{"compound": "SiH2I2* dissociation to SiH2I* + I* at the (110) surface of molybdenum", "method": "harmonic transition-state theory on RPBE//rev-vdW-DF2", "remark": "it probably has a faster way to split; no saddle, as the path falls straight to the products; a reactant or product has no intact minimum; further bonds break past the saddle", "base-10 logarithm of the per-site reverse rate constant in s⁻¹ at 300 °C and unit coverages": 8.3}
{"compound": "amorphous HfO2 with 6.7 OH per nm²", "system": "reaction O-H* + AlCl3 → O-AlCl2* + HCl (first ligand exchange), 1.19 nm² cell", "method": "ωB97M-V//r2SCAN+rVV10", "remark": "not checked against measurements; one patch of a glass that a learned potential made", "reaction energy ΔE, separated reactants → separated products [eV]": -1.74, "overall reaction energy at the best site found, separated reactants to separated products [eV]": -1.97, "E_rxn with the gaseous product still adsorbed, relative to the separated reactants [eV]": -2.16, "desorption energy of the gaseous product [eV]": 0.41}
{"compound": "mixed Mo/Se divacancy in a suspended 2H-MoSe2 monolayer", "method": "rev-vdW-DF2", "remark": "such values missed their lab check", "E(+/0) - E_VBM [eV]": -0.01, "E_CBM - E(+/0) [eV]": 1.50, "position of the +1/0 defect transition level relative to E_vac [eV]": -5.54, "E(0/-) - E_VBM [eV]": 0.81, "E_CBM - E(0/-) [eV]": 0.68, "position of the 0/-1 defect transition level relative to E_vac [eV]": -4.72}
{"compound": "osmium disilicide", "space_group": "C2/m, #12", "system": "structure optimized with r2SCAN, axes chosen so that a > c > b", "method": "LAK", "remark": "its Fermi surface is small, so slight doping could change this greatly; it has a gap, or nearly one, in some functional, so may be no metal", "mean Fermi velocity vF [×10⁵ m/s]": 2.31}
{"compound": "bulk solid phase of In2O3", "space_group": "Ia-3", "system": "etch reaction 1/2 In2O3(s) + 3 HCl(g) + CH3CN(g) → InCl3(CH3CN)(g) + 1.5 H2O(g)", "method": "HSE06-D3(BJ)//r2SCAN+rVV10", "remark": "only r2SCAN+rVV10 has a lab check's verdict; the last uptake includes an O atom's return to its site", "ΔE_rxn per atom removed (overall reaction) [eV]": -1.23}
{"compound": "IGZO", "space_group": "P2/m, #10", "system": "complex of a zinc-on-gallium antisite defect and gallium-site silicon, row-ordered Ga/Zn, charge state 0", "method": "r2SCAN", "O Bader charge (one atom, 0.9 Å from the defect center) [e]": -1.50, "Zn Bader charge (one atom, 1.6 Å from the defect center) [e]": 1.34, "O Bader charge (one atom, 2.3 Å from the defect center) [e]": -1.51, "O Bader charge (one atom, 2.4 Å from the defect center) [e]": -1.49, "O Bader charge (one atom, 2.5 Å from the defect center) [e]": -1.28, "O Bader charge (one atom, 2.6 Å from the defect center) [e]": -1.29}
{"compound": "β-Si3N4(0001) (6.0 NH2/nm², 6.0 NH/nm²)", "system": "N atom (in Cl3H3MoN2; bonded to H, N and Mo) of the adsorbed product of the step N-MoCl4* + N2H4 → N-MoCl3(NHNH2)* + HCl (earlier: MoCl5 binds at N-H and loses Cl as HCl), surface coverage 0.67 nm⁻²", "method": "r2SCAN ΔSCF on r2SCAN+rVV10 geometries", "remark": "its lab check passed, but had no case like this; the product may have lower forms", "nitrogen 1s ionisation energy referred to the adsorbate-free surface's vacuum level after calibration against a single measured line [eV]": 402.20, "N 1s chemical shift referenced to the substrate's own N 1s line [eV]": 1.78, "initial-state contribution to the N 1s core-level shift relative to the substrate peak [eV]": 1.76, "relaxation contribution to the N 1s chemical shift with respect to the substrate peak [eV]": 0.02}
{"compound": "glassy LaAlO3", "system": "reaction La-O + NH3 → La-NH2 + H-O of one molecule with one La-O bond, at one 2.37 Å bond picked for a low product, with the attacked La bonded to 6 O, and the leaving O to 4 La at angles of 96°, 115° and 138° to the bond", "method": "rev-vdW-DF2 on r2SCAN+rVV10 geometries", "remark": "barely checked against measurements; a learned potential made the glass; other bonds change too; probably about 0.2 eV too low, to judge by coupled cluster on molecules; the search is unsure in glasses with a metal; includes the molecule's move from another atom, where it may react more easily; the attacked bond doesn't fully break", "ΔE‡ relative to the molecule's lowest minimum beside the bond [eV]": 1.80}
{"compound": "Σ13 (111) twist grain boundary in diamond-cubic Si", "method": "r2SCAN", "minimum Si-Si distance [Å]": 2.29}
{"compound": "Ni2Si", "space_group": "Pnma", "system": "H trapped at a vacancy of Si, H next to 5 Ni", "method": "r2SCAN", "minimum H-Ni distance [Å]": 1.78, "off-center displacement of H from the vacancy at the nearest ideal Si site [Å]": 1.25}
{"compound": "CH2CHOH on W(110)", "method": "rev-vdW-DF2", "remark": "this method missed its lab check on binding energies", "harmonic-oscillator adsorption free energy at 10 Pa, 200 °C [eV]": -0.67, "harmonic-oscillator adsorption free energy at 10 Pa, 300 °C [eV]": -0.39, "harmonic-oscillator adsorption free energy at 10 Pa, 400 °C [eV]": -0.11}
{"compound": "clean (111) surface of copper", "system": "reaction Ru(EtCp)2 → C14H17Ru* + H* (by C-H scission; Ru(EtCp)2 = bis(ethylcyclopentadienyl)ruthenium) at a full inhibitor layer of acetylacetone (enol) (bound by Hacac → C5H7O2* + ½ H2; 2.7 per nm²), 1.48 nm² supercell, gas pressure 10 Pa", "method": "transition-state theory on optB88-vdW//r2SCAN+rVV10", "remark": "not checked against measurements; an unconfirmed saddle; assumes that the H is carried off; the inhibitors move aside, over an unknown barrier; with estimated vibrations", "lg(r_net / s⁻¹) per site, competing pathways excluded, T = 150 °C": -12.2, "lg(r_net / s⁻¹) per site, competing pathways excluded, T = 250 °C": -10.0, "lg(r_net / s⁻¹) per site, competing pathways excluded, T = 350 °C": -8.4}
{"compound": "Sc(OH)4(H2O)2⁻ (aq)", "system": "six-coordinate octahedral, total spin 0", "method": "B3LYP-D4/C-PCM with 12 explicit outer waters", "mean scandium–oxygen distance for coordinated OH⁻ [Å]": 2.067, "mean Sc–O(aqua) distance [Å]": 2.321, "mean count of donated hydrogen bonds to outer-sphere water": 7.5, "average number of HBs accepted from the outer solvating waters": 7.5}
{"compound": "boron carbide", "space_group": "Cm, #8", "system": "carbon-site fluorine, Wyckoff 2a site, 4-fold coordinated by B, mean neighbour distance 1.56 Å", "method": "HSE06", "highest stable charge state [e]": 1, "minimum stable charge state [e]": -1}
{"compound": "alpha-aluminum oxide", "space_group": "R-3c, #167", "system": "complex of a vacancy on the oxygen sublattice and oxygen-site nitrogen, lowest-energy structure taken separately for each charge", "method": "HSE06", "remark": "not checked against measurements", "relaxation volume ΔV_rel of the -1 charge state, Fermi energy at the valence band edge [Å3]": 1.8, "relaxation volume for q = -1, EF at the CBM [Å3]": -6.5, "linear strain dependence of the formation energy under in-plane biaxial tension on (001), defect charge -1, Fermi level pinned at the valence band edge [meV/%]": -126, "minimum ∂E_form/∂ε over orientations, uniaxial tension along [100] with lateral relaxation, charge state -1, Fermi level at Ev [meV/%]": -73, "max ∂E_form/∂ε for [100] uniaxial stress, tension positive, maximum taken over orientations, charge state q = -1, εF = VBM [meV/%]": -14}
{"compound": "scandium-doped ZrO2 in the polar Pca2_1 phase, Sc on 6.25% of cation sites with compensating V_O on 1.56% of O sites", "system": "(111) film, +3% biaxial strain, one Zr30Sc2O63 SQS", "method": "PBEsol", "remark": "not checked against measurements; the polar phase is strongly distorted", "average clamped static dielectric constant": 37.2, "out-of-plane static dielectric constant at fixed strain": 39.2, "average ion-clamped dielectric constant ε∞": 5.42, "static dielectric constant along the long a axis at fixed strain": 23.5, "ε22^S (static)": 37.6, "ε33^S (static, polar axis c)": 50.5}
{"compound": "reaction CoCp(CO)2(g) + SiHCl3(g) + 3/2 H2(g) → CoSi(s) + CpH(g) + 2 CO(g) + 3 HCl(g)", "method": "r2SCAN+rVV10//rev-vdW-DF2", "remark": "this method missed its lab check, putting depositions too far uphill", "ΔEel for the reaction [eV]": 3.02, "reaction free energy ΔG(T = 200 °C, pi = 1 bar for each gas) [eV]": 1.23, "reaction free energy ΔG(T = 300 °C, pi = 1 bar for each gas) [eV]": 0.87, "reaction free energy ΔG(T = 400 °C, pi = 1 bar for each gas) [eV]": 0.51}
{"compound": "surface-bound COH on aluminum-terminated RuAl(100)", "method": "r2SCAN+rVV10//rev-vdW-DF2", "remark": "the same calculation in rev-vdW-DF2 missed its lab check", "ΔEf (vs. CH4(g), H2O(g), H2(g)) [eV]": 2.97}
{"compound": "freestanding (001)-oriented Hf0.5Zr0.5O2 thin film 8 cation layers thick, cut from the ferroelectric orthorhombic Pca2_1 phase", "system": "polarization axis c, Hf/Zr/Hf/Zr plane sequence, bare slab, positive and negative faces refer to the as-cut polarization", "method": "r2SCAN+rVV10", "remark": "not checked against measurements; the film left that phase as it relaxed, and what it became depends on the search", "surface excess energy per unit area relative to the parent crystal, averaged over both sides [J/m2]": 2.023, "E − E(bulk monoclinic P21/c) [meV per cation]": 456.7, "vacuum level of the positively polarized surface relative to the negatively polarized surface [eV]": -0.16}
{"compound": "amorphous In-Ga-Zn-O (In:Ga:Zn = 2:2:1)", "system": "Zn atom (bonded to 5 O at 1.99 to 2.44 Å), quenched structure 6, no defects", "method": "r2SCAN with semicore states", "remark": "such values missed their lab check; a learned potential made the glass", "nuclear quadrupole coupling constant C_Q of ⁶⁷Zn [MHz]": -17.0}
{"compound": "clean arsenic-terminated silicon (001) surface, 2×1", "system": "reaction As4(g) → As4* (adsorption of a growth species), surface cell area 2.36 nm²", "method": "rev-vdW-DF2//r2SCAN+rVV10", "remark": "not checked against measurements", "Ead (< 0 for a bound adsorbate) [eV]": -0.53}
{"compound": "EtSH adsorbed on dried amorphous SiO2, with strained, exposed Si and 1.4 free OH per nm²", "system": "coverage 0.69 per nm², intact", "method": "CCSD(T)-corrected RPA+rSE//r2SCAN+rVV10", "remark": "this method missed its lab check; one small patch, and a learned potential made the glass; the surface is metastable, as it has a lower form; at best metastable, as a reacted form is lower in r2SCAN+rVV10", "Ead (negative values indicate attraction to the surface) [eV]": -0.88}
{"compound": "Mo(CO)6* dissociation to Mo(CO)5* and CO* on the silicon-terminated hexagonal MoSi2(10-11) surface", "method": "r2SCAN+rVV10//rev-vdW-DF2", "remark": "the same calculation in rev-vdW-DF2 missed its lab check", "forward barrier Ea,fwd, referenced to the adsorbed reactant [eV]": 0.91, "transition-state energy referenced to the vapour-phase reactant [eV]": 0.45}
{"compound": "Cu monomer on Ru(0001) with a quarter of the first-layer atoms replaced by Zr", "method": "r2SCAN+rVV10", "remark": "this method missed its lab check on metal adatoms; the added element's arrangement is assumed", "adsorption energy relative to the free atom (negative = bound) [eV]": -3.991}
{"compound": "gaseous RhHCl2", "system": "name: dichlorohydridorhodium", "method": "ωB97M-V//ωB97X-D3(BJ)", "remark": "not checked against measurements; a ground state's spin is unsure", "vertical ionization potential [eV]": 10.15, "adiabatic ionization energy (rearranged cation) [eV]": 8.77, "EA_v [eV]": 3.41, "electron affinity (adiabatic) [eV]": 3.59}
{"compound": "amorphous In-Ga-Zn-O (In:Ga:Zn = 1:4:1)", "system": "In atom (bonded to 6 O; 2.79 Å from the defect) at interstitial H (charge -1; as a hydroxyl; nearest metals Ga at 2.4 Å, Zn at 2.6 Å, In at 2.8 Å, In at 2.9 Å and Ga at 3.2 Å)", "method": "LAK on r2SCAN geometries", "remark": "such values missed their lab check, which had only other elements; a learned potential made the glass; metals trap two of the electrons, and in HSE06 such forms are almost never as stable as charge +1; the sign means little, as η is near 1", "¹¹⁵In NMR quadrupolar coupling parameter C_Q [MHz]": 126}
{"compound": "B_Pt in the outermost atomic layer of Pt(111)", "system": "relaxed B position: off-site", "method": "r2SCAN+rVV10 on rescaled rev-vdW-DF2 geometries", "remark": "the same calculation in rev-vdW-DF2 missed its lab check on pure metals", "substitution energy of B for Pt (B referenced to gas-phase BH3 minus 3/2 H2, Pt to solid Pt) [eV]": -1.04, "ΔE_seg (this site minus the equivalent site at 4.6 Å depth) [eV]": 0.02}
{"compound": "SiHI3(ads) → SiI3(ads) + H(ads) on NiSi(111) with mixed Ni/Si termination", "method": "rev-vdW-DF2", "remark": "not checked against measurements", "surface reaction energy ΔE, each adsorbate in its own cell [eV]": -1.52}
{"compound": "D022 HfGa3", "space_group": "I4/mmm", "system": "averaged over orientations, single crystal with fully diffuse surfaces", "method": "r2SCAN+SOC + a Boltzmann size-effect model", "remark": "not checked against measurements; its bulk resistivity comes from a calculation that missed its lab check", "resistivity at 295 K for a film thickness of 5 nm [μΩ-cm]": 25.5, "resistivity at 295 K for a film thickness of 10 nm [μΩ-cm]": 18.8, "resistivity at 295 K for a film thickness of 20 nm [μΩ-cm]": 15.2, "resistivity at 295 K for a film thickness of 50 nm [μΩ-cm]": 12.9}
{"compound": "reaction SiHI2* → SiHI* + I* on Si-terminated ZrSi2(021) (axes c < a < b)", "method": "optB88-vdW//rev-vdW-DF2", "remark": "not checked against measurements", "surface reaction energy ΔE, each adsorbate in its own cell [eV]": -0.81}
{"compound": "C dangling bond back-bonded to three Si atoms near the interface of SiO2 on the polar (0001) and (000-1) faces of 4H-SiC", "system": "0.8 Å into the 4H-SiC from interface 2, the C face, (000-1), of 4H-SiC against SiO2, total charge 0, reaction: C• + HF → C-F + H", "method": "HISS", "remark": "one path at one site in one model; not checked against measurements", "forward activation energy [eV]": 3.62, "energy of the transition state relative to the final state [eV]": 1.00, "reaction energy (negative = exothermic) [eV]": 2.62}
{"compound": "the reaction IrCp(CO)2* + O* → Ir(cyclo[CCHCHCHCH])(CO)2* + OH* on Ir(111)", "method": "harmonic transition-state theory on optB88-vdW//rev-vdW-DF2", "remark": "the same calculation in rev-vdW-DF2 missed its lab check on barriers", "200 °C forward rate constant per site at unit coverages, log10(k/s⁻¹)": 1.3, "300 °C forward rate constant per site at unit coverages, log10(k/s⁻¹)": 3.5, "400 °C forward rate constant per site at unit coverages, log10(k/s⁻¹)": 5.0, "base-10 logarithm of the per-site reverse rate constant in s⁻¹ at 300 °C and unit coverages": 2.5}